## Ba2Zn2PAsO(0 1 0) slab in No. 8, film thickness 10.1 Å
DFT (r2SCAN) results
mean nearest-neighbor separation: 2.308 Å
vertical distance between the film's topmost and bottommost nuclei: 8.723 Å
minimum distance between any two atoms: 1.941 Å

## Nb4InC2Bi(11-20) slab in No. 187, film thickness 6.5 Å
DFT (r2SCAN) results
mean nearest-neighbor separation: 2.325 Å
vertical distance between the film's topmost and bottommost nuclei: 6.023 Å
minimum distance between any two atoms: 2.074 Å